DFT results

AlPO$_{4}$ (space group No. 4) by SevenNet-0 (machine-learned potential) => ΔH$_{f}$ -2.70 eV atom⁻¹; vs experimental value: AlPO4 (phase not stated): formation enthalpy -1733.8 kJ/mol (single crystal, 298 K)
BaInSb (space group No. 109) by DFT-PBE (remark: doubtful: it includes the strain energy of another functional's geometry) => ΔH$_{f}$ -0.61 eV atom⁻¹
Si$_{3}$Ge$_{2}$Sn (space group No. 156) by DFT-PBE => ΔH$_{f}$ 0.10 eV atom⁻¹
GeSb2SeTe3 (space group R3m) by DFT-r2SCAN (remark: doubtful: it includes the strain energy of another functional's geometry) => ΔH$_{f}$ -0.13 eV atom⁻¹